{"formula": "cubic indium(III) phosphide (InP)", "sg": "F-43m", "case": "Ge substituting for In at the P core of a 30° Shockley partial, Burgers vector 1/6⟨112⟩, line along ⟨110⟩, glide plane (111), core structure: glide set, with its core atoms paired along the line, one defect per 16.7 Å of line", "xc": "DFT-r2SCAN", "dNN(Ge) at the dislocation core, q = +1 [angstrom]": 2.33, "net atomic charge of Ge at the dislocation core from Löwdin population analysis, charge state +1 [e]": 0.35, "distance r from the core center, most stable site, charge state +1 [angstrom]": 6.5, "ΔV/V (Voronoi) of its most favorable site in the clean core (q = +1) [%]": -2.6}